| crystal | symmetry | case | theory | BE relative to E_F [eV] | chemical shift of the core level [eV] | ΔBE (initial-state contribution) [eV] | core-level shift due to final-state effects [eV] |
|---|---|---|---|---|---|---|---|
| RuAl6 | Cmcm | Al 2p core level, reference: aluminium, in space group 225 | r²SCAN | 72.83 | 0.13 | -0.04 | 0.17 |